Computed values

ordered Sn0.125Si0.875C (P3m1, No. 156) by HSE06@PBE → calculated minimum vertical band gap 3.240 eV
Ca3Ag3PAs2 (P-6, No. 174) by MACE-MPA-0 (machine-learned potential) → heat of formation -0.77 eV/atom